Computed values

Q: What does HISS give for Cl on O's site in amorphous InGaZnO4 of low density (4.75 g/cm³) (at an O site originally bonded to Zn at 2.06 Å, In at 2.07 Å, In at 2.09 Å) (remark: a learned potential made the glass; not checked against measurements; one site in one model)?
A: The ΔE for filling V_O with ½Cl₂ (q = 0 → +1, EF = E_CBM, negative if favorable) is -1.39 eV and the ΔE for filling V_O with ½Cl₂ (q = +2 → +1, EF = E_CBM, negative if favorable) is -3.13 eV.